Calculated properties

r²SCAN+rVV10 predicts that a Hf atom (in CH4Cl2HfN; bonded to N and 2 Cl, and to 2 O of the surface) of the adsorbed product of the step O-HfCl3* + MeNH2 → O-HfCl2(NHMe)* + HCl (earlier: HfCl4 binds at O-H and loses Cl as HCl) on (101) surface of α-cristobalite SiO2 with a single-silanol density of 4.9 nm⁻² (surface coverage 0.61 nm⁻²) (remark: the product may have lower forms) has an interatomic distance between bonded Hf and N atoms of 2.05 Å, a minimum Hf–Cl bond length of 2.34 Å, a longest Hf-Cl bond distance of 2.40 Å, a shortest adsorbate–surface Hf–O distance of 1.94 Å, a maximum bond length r_max(Hf–O_surf) of 2.36 Å and a height relative to the topmost heavy atom of the surface before adsorption of 1.3 Å.
r²SCAN+rVV10 gives a Hf atom (in C7H11HfN; bonded to N and 5 C, and to 4 O of the surface) of the adsorbed product of the step O-H* + O-Hf(C5H5)(NMe2)2* → (O)2Hf(C5H5)(NMe2)* + HNMe2 (earlier: HfCp(NMe2)3 binds at O-H and loses NMe2 as HNMe2) on hydroxylated monoclinic HfO2(-111), with 2.3 terminal OH and 2.3 bridging OH per nm² (coverage 0.76 per nm²) (remark: the product may have lower forms) an interatomic distance between bonded Hf and N atoms of 2.27 Å, a minimum Hf–C bond length of 2.50 Å, a longest Hf-C bond distance of 2.56 Å, a shortest adsorbate–surface Hf–O distance of 1.93 Å, a maximum bond length r_max(Hf–O_surf) of 2.78 Å and a height relative to the topmost heavy atom of the surface before adsorption of 0.5 Å.